Computed values

substitutional In on the Cu site in amorphous Cu50Ta50, site average | RPBE on r²SCAN geometries (remark: not checked against measurements; a learned potential made the glass; only 2 sites gave a value) | substitution energy with bulk In and bulk Cu as reference states 0.72 eV
one titanium atom incorporated on the silicon sublattice in the outermost plane of the silicon-terminated (021) face of ZrSi2, axes c < a < b | BEEF-vdW on rescaled rev-vdW-DF2 geometries (remark: the same calculation in rev-vdW-DF2 missed its lab check on pure metals; magnetic, but relaxed without spin) | Ti-for-Si substitution energy vs. solid titanium and silicon 1.50 eV | ΔE_seg (this site minus the equivalent site at 5.6 Å depth) 0.42 eV
one hydrogen atom incorporated on the aluminum sublattice in the outermost plane of the aluminum-terminated (110) face of Al3Ti, vacancy formation included, H at the side of the vacancy | RPBE on rescaled rev-vdW-DF2 geometries (remark: the same calculation in rev-vdW-DF2 missed its lab check on pure metals) | substitution energy E_sub, H on Al site, μ_H = ½ μ(H2, gas), μ_Al = μ(bulk Al) 0.96 eV | ΔE_seg (this site minus the equivalent site at 5.4 Å depth) -1.26 eV
substitutional K on the Ni site in amorphous Ni50Ta50, site average | r²SCAN (remark: not checked against measurements; a learned potential made the glass; only 2 sites gave a value) | substitution energy with bulk K and bulk Ni as reference states 6.40 eV